formula & case & theory & remark & s-orbital spin population in the atom's PAW sphere [electrons] & p-electron spin moment of the atom within its PAW sphere [electrons] & net spin of d character in the atom's projector augmented-wave sphere [electrons] \\
\hline
amorphous InGaZnO4 (cooled at 270 K/ps) & In atom (neighbours O at 2.08, 2.16 and 2.25 Å; nearest metal Ga at 3.14 Å; 3.79 Å from the defect) with the most spin in its sphere at an O vacancy holding one H (charge 0; as H on metal; the missing O was bonded to 2 In, 1 Ga and 1 Zn; nearest metals Ga at 1.8 Å, Zn at 2.0 Å, In at 2.3 Å, In at 3.6 Å and In at 3.7 Å) & r2SCAN meta-GGA & a learned potential made the glass; this form is never the stable one in HSE06 & 0.192 & 0.062 & 0.005 \\